Calculated properties

Within ωB97M-V//ωB97X-D3(BJ), the gas-phase reaction PdH2⁻ → PdH⁻ + H (remark: not checked against measurements) is found to have a dissociation energy at 0 K of 2.36 eV.
Within ωB97M-V//ωB97X-D3(BJ), gas-phase elimination of an atomic hydrogen anion from CHI2⁻ to leave CI2 (remark: not checked against measurements) is found to have a dissociation energy at 0 K of 5.06 eV.